Mo1 Se2 Te2 W1 [P-6m2, no. 187], (0001)-plane biaxial strain: -1.2% by PBE+D3(BJ) → computed smallest valence-to-conduction band gap at the same k-point 0.995 eV
MoSSe [P-6m2], -1.5% uniaxial strain along [11-20] by r²SCAN+rVV10 → directionally averaged hole effective mass (harmonic mean) 0.778 m0
LaAlPAs [P3m1], on the lattice of InAlPAs by LDA → average band velocity magnitude at EF 3.843 10⁵ m/s
C2 Li1 Na1 [C2/c, no. 15], (001)-plane biaxial strain: -0.75% by PBE → strain energy 0.386 meV atom⁻¹, half-trace of the in-plane stress tensor (compression negative) -0.444 GPa
Al1 In3 N4 [C2/m, no. 12], uniaxial [001] strain of +2% by PBEsol → cell volume per atom 12 A^3/atom
C5 Hf2 Ta3 [R-3m, no. 166], under 4.5 GPa by PBE → a 3.195 Å, unit-cell parameter c 39.14 Å, ρ_calc 13.82 g cm⁻³, average nearest-neighbor distance 2.250 Å, min. Ta–1NN distance 2.234 Å, distance from tantalum to the furthest atom in its first coordination sphere 2.243 Å
zirconium titanate [P2_1/m, no. 11], (100) in-plane biaxial strain of +1.5%, no out-of-plane cell relaxation by PBE → average nearest-neighbor distance 1.983 Å, min. O–1NN distance 1.939 Å, distance from oxygen to the furthest atom in its first coordination sphere 2.158 Å
TaNbN2 [P-6m2], +2% uniaxial strain along [0001] by optB88-vdW → electronic DOS in a window of about ±0.2 eV centered on the Fermi energy 0.054 states/eV per atom, strain energy 9.570 meV atom⁻¹, uniaxial stress (tension positive) 14.12 GPa